First-principles data

CdZnO2 in Pna21, orthorhombic, hydrogen interstitial (H_{i}) by HSE06 -> E(+1/0) - E_VBM 1.58 eV, E_CBM - E(+1/0) 0.02 eV